Simulation summary

crystal & space group & system & theory & remark & result \\
\hline
amorphous In-Zn-O with In:Zn = 1:3 & - & O atom (bonded to 2 In and 2 Zn; 3.77 Å from the defect) at an O vacancy (charge +2; the missing O was bonded to 1 In and 3 Zn; nearest metals Zn at 1.9 Å, In at 2.6 Å, Zn at 2.7 Å, Zn at 2.7 Å and Zn at 3.1 Å) & HSE06 on r²SCAN geometries & such values missed their lab check; a learned potential made the glass & quadrupole coupling C_Q of ¹⁷O 2.38 MHz \\
silicon (Si) & - & vacancy–oxygen defect pair (V$_\text{Si}$–O$_\text{i}$), total magnetization (μB): 1 for q = +1, 0 for q = 0 & HISS & a lower electronic state was found; such values missed their lab check & vertical emission energy if radiative (electron capture at charge +1) 0.70 eV; vertical photoionization energy (hole release from charge +1) 0.72 eV \\
β-Si$_{3}$N$_{4}$(0001) functionalized with NH$_{2}$ at 6.0/nm² and NH at 6.0/nm² & - & band of the N-H stretch of weakly hydrogen-bonded NH bonded to two Si (one mode per cell) at the reacting site after the step N-H* + SiH3(NiPr2) → N-SiH3* + HNiPr2, 1.5 nm² supercell & r²SCAN+rVV10 & not checked against measurements; the product may have lower forms & infrared intensity (per cell, field normal to the surface) 10 km/mol \\
bare W(110) & - & reaction Hf(NEtMe)4 → Hf(NEtMe)3* + NEtMe* (Hf(NEtMe)4 = tetrakis(ethylmethylamido)hafnium) at a full inhibitor layer of butylphosphonic acid (bound by BuPO3H2 → PC4H10O3* + ½ H2; 5.4 per nm²), 1.48 nm² cell & rev-vdW-DF2//r²SCAN+rVV10 & not checked against measurements; a surface atom is drawn up, over an unknown barrier; its electronic state is in doubt; the inhibitors move aside, over an unknown barrier; the top may be a constrained point on the way into the layer & transition-state energy (relative to the separated reactants) 9.13 eV; shift of the transition-state energy by the inhibitor (inhibited less uninhibited surface, each at its best site) 11.83 eV \\
a-InGaZnO (In:Ga:Zn = 5:1:6) & - & O atom (bonded to 2 In and 2 Zn; 3.58 Å from the defect) at an O vacancy holding two H (charge +2; as one H on metal and a hydroxyl; the missing O was bonded to 2 In and 1 Ga; nearest metals Ga at 1.7 Å, In at 2.1 Å, Zn at 3.2 Å, In at 3.3 Å and Zn at 3.4 Å) & HSE06 on r²SCAN geometries & such values missed their lab check; a learned potential made the glass & quadrupole coupling C_Q of ¹⁷O 5.43 MHz \\
single Cu adatom at a B-type step on Cu(111) & - & - & transition-state theory on PBEsol with r²SCAN+rVV10's prefactor & the same calculation in r2SCAN+rVV10 missed its lab check on barriers & rate per path of hopping along the step's foot (25 °C) 2.6e+06 s⁻¹; rate per path of hopping along the step's foot (100 °C) 4.1e+07 s⁻¹; rate per path of hopping along the step's foot (250 °C) 9.5e+08 s⁻¹; rate per path of hopping along the step's foot (400 °C) 5.4e+09 s⁻¹ \\
α-quartz SiO2 & P3221 & Hf on Si's site next to interstitial H, net spin 0 μB at charge +1 and 1 μB at charge 0 & HSE06 & one charge is never the lowest (negative U); such values missed their lab check & relaxation energy (charge +1, from the geometry of charge 0) 2.01 eV; Huang Rhys factor (charge +1, from the geometry of charge 0) 69; effective phonon energy (charge +1, along the +1/0 configuration coordinate) 25 meV; relaxation energy (charge 0, from the geometry of charge +1) 1.58 eV; Huang Rhys factor (charge 0, from the geometry of charge +1) 51; effective phonon energy (charge 0, along the +1/0 configuration coordinate) 26 meV \\
HfO2 & Pca21 & Al on Hf's site, charge +1, spin 1, about C1 symmetry, nucleus: O with 1 Al at 2.02 Å and 2 Hf at 2.16 to 2.31 Å, with the most spin, mean of 2 alike & HSE06 & a lower, rearranged state exists; the electron may be partly the host's own & principal ¹⁷O hyperfine value (smallest in size) 35.8 MHz; principal ¹⁷O hyperfine value (middle in size) 37.1 MHz; principal ¹⁷O hyperfine value (largest in size) -147 MHz; core-polarization part of the isotropic ¹⁷O hyperfine coupling 52.7 MHz \\
gas-phase ion-pair formation e⁻ + SnCl2(OMe2) → SnCl(OMe2)⁺ + Cl⁻ + e⁻ & - & - & B2GP-PLYP-D3(BJ)//ωB97X-D3(BJ) & not checked against measurements & thermochemical threshold energy at 0 K 6.57 eV \\
a-Ga$_{2}$O$_{3}$ & - & Ga atom (neighbours O at 1.83, 1.85 and 1.93 Å; nearest metal Ga at 3.07 Å; 1.91 Å from the defect) with the most spin in its sphere at an O vacancy (charge +1; the missing O was bonded to 3 Ga; nearest metals Ga at 1.9 Å, Ga at 2.3 Å, Ga at 2.5 Å, Ga at 2.7 Å and Ga at 2.9 Å) & LAK on r²SCAN geometries & a learned potential made the glass; the structure isn't a minimum in HSE06; this form is never the stable one in HSE06 & net s spin on the atom (in its PAW sphere) 0.150 electrons; net p spin on the atom (in its PAW sphere) 0.108 electrons; net d spin on the atom (in its PAW sphere) 0.001 electrons \\
neutral He atom interacting with a neutral Ag atom in vacuum & - & projectile: Ag, target: He at rest, energy: lab frame, scattering: classical, potential: repulsive part, state: lowest found & scalar-relativistic r²SCAN & not checked against measurements & nuclear stopping cross section (at 2795 eV) 303 eV Å²; nuclear stopping cross section (at 8385 eV) 465 eV Å²; nuclear stopping cross section (at 27950 eV) 657 eV Å²; nuclear stopping cross section (at 83849 eV) 717 eV Å² \\
cubic carbon (C) & Fd$\bar{3}$m & substitutional magnesium atom, defect conc. 1E20/cm3, q = +1, 3 unpaired e⁻, excl. free-carrier scattering & HSE06 (partly with r²SCAN force constants) + T-matrix and Boltzmann transport & the same calculation in r2SCAN missed its lab check on dopants that give free carriers; leaves out scattering by the defect's spin or reorientation; from a small supercell, whose images affect the defect strongly & mean phonon-defect scattering rate from the force-constant change alone (4 THz) 1.3 ns⁻¹; mean phonon-defect scattering rate from the force-constant change alone (6 THz) 20 ns⁻¹; mean phonon-defect scattering rate from the force-constant change alone (8 THz) 570 ns⁻¹; mean phonon-defect scattering rate from the force-constant change alone (12 THz) 60 ns⁻¹; mean phonon-defect scattering rate from the force-constant change alone (16 THz) 120 ns⁻¹; mean phonon-defect scattering rate from the force-constant change alone (24 THz) 110 ns⁻¹ \\
forward step Co(CH$_{3}$C(O)CHC(CH$_{2}$)O)* → Co* + CH$_{3}$C(O)CHC(CH$_{2}$)O* on the mixed Co/Si-terminated CoSi(100) surface & - & - & RPBE//rev-vdW-DF2 & this method puts whole depositions too far uphill & reaction energy (each species adsorbed separately) 0.42 eV \\
bixbyite In2O3 & Ia-3 & Si on In's site next to interstitial O, charge +2, spin 1/2, on the In site with 6 O at a mean 2.19 Å, about C1 symmetry, nucleus: In with 6 O at 2.07 to 2.49 Å, 3.09 Å from the atom with the most spin & r²SCAN on HSE06 geometries & the sign means little, as η is near 1 & quadrupole coupling eQVzz/h of ¹¹⁵In -86.4 MHz \\
Ti(HCl)NCl3 adsorbed on N/Ti-terminated TiN(100) & - & - & RPBE//rev-vdW-DF2 & the same calculation in rev-vdW-DF2 missed its lab check; some starts fell apart, so it may be short-lived & formation energy (against Ti(s), HCl(g), NH3(g) and H2(g)) -4.94 eV \\
reaction IrCp(CO)2* + H* → Ir(CO)2* + CpH* on Ir(211) & - & - & harmonic transition-state theory on r²SCAN+rVV10//rev-vdW-DF2 & the same calculation in rev-vdW-DF2 missed its lab check on barriers; a pose with a barely broken bond is lower; the saddle is only one stage's, and another may be higher; DFT didn't follow the whole path & log10 of the forward rate constant in s⁻¹ (200 °C, per site at unit coverages) 0.3; log10 of the forward rate constant in s⁻¹ (300 °C, per site at unit coverages) 2.6; log10 of the forward rate constant in s⁻¹ (400 °C, per site at unit coverages) 4.3 \\
a-InGaZnO (In:Ga:Zn = 3:1:1) & - & O atom (bonded to 1 In, 1 Ga and 1 Zn at 1.88 to 2.06 Å), quenched structure 1, no defects & r²SCAN with semicore states & such values missed their lab check; a learned potential made the glass & quadrupole coupling C_Q of ¹⁷O 3.01 MHz \\
reaction cyclo[CH2CH2CH2CH2CH2CH]* → cyclo[CH2CH2CH2CH2CHCH]* + H* on Mo/N-terminated β-Mo2N(001) & - & - & harmonic transition-state theory on r²SCAN+rVV10//rev-vdW-DF2 & the same calculation in rev-vdW-DF2 missed its lab check on barriers & log10 of the forward rate constant in s⁻¹ (200 °C) 8.2; log10 of the forward rate constant in s⁻¹ (300 °C) 9.2; log10 of the forward rate constant in s⁻¹ (400 °C) 9.9; log10 of the backward rate constant in s⁻¹ (300 °C, per site at unit coverages) 6.8 \\
CHCCHC(ads) → 2 CHC(ads) on Ru(0001) & - & - & rev-vdW-DF2 & - & C-C distance in the transition state (breaking bond) 1.90 Å; magnitude of the transition state's imaginary frequency (rigid slab) 360 cm-1; net Bader charge on the adsorbate in the transition state -1.25 e; zero-point correction to the forward barrier -0.10 eV \\
gaseous TaBr & - & name: tantalum monobromide & B2GP-PLYP-D3(BJ)//ωB97X-D3(BJ) & a ground state's spin is unsure; spin-contaminated & electronic energy of the quintet relative to the triplet 0.10 eV \\
Cu2O(100) with 5.6 bridging OH per nm² (a model of copper's native oxide), carrying the product of O-H* + RuO4 → O-RuO3(OH)* & - & reaction RuO3(OH)* + H2 → RuHO3* + H2O, 1.43 nm² cell & rev-vdW-DF2//r²SCAN+rVV10 & not checked against measurements; a higher saddle may lie on the way; a lower path may exist; a spin crossing wasn't calculated; its electronic state is in doubt; the precursor's own reaction is doubtful & activation barrier (from the adsorbed state) 1.40 eV; transition-state energy (relative to the separated reactants) 1.32 eV \\
neutral Li atom interacting with a neutral Se atom in vacuum & - & lowest-energy state found, with respect to the isolated atoms & scalar-relativistic CCSD(T) & not checked against measurements & interaction energy (0.35 Å apart) 602.8 eV; interaction energy (0.4 Å apart) 443.3 eV; interaction energy (0.45 Å apart) 331.7 eV; interaction energy (0.5 Å apart) 249.4 eV; interaction energy (0.6 Å apart) 142.7 eV; interaction energy (0.7 Å apart) 84.60 eV \\
gas-phase DEA pathway from AlO(OH) to the fragment anion OH⁻ and its neutral counterpart AlO & - & - & PBE0-D3(BJ)//ωB97X-D3(BJ) & not checked against measurements & thermochemical threshold energy at 0 K 3.00 eV \\
elementary step NHNH* + * → NHN* + H* on Rh(211) & - & - & harmonic transition-state theory on r²SCAN+rVV10//rev-vdW-DF2 & the same calculation in rev-vdW-DF2 missed its lab check on barriers; the slab's lower magnetic state isn't used & log10 of the forward rate constant in s⁻¹ (200 °C) 3.9; log10 of the forward rate constant in s⁻¹ (300 °C) 5.6; log10 of the forward rate constant in s⁻¹ (400 °C) 6.9; log10 of the backward rate constant in s⁻¹ (300 °C, per site at unit coverages) 1.2; log10 of the reaction probability per collision from the gas (300 °C) 0.0 \\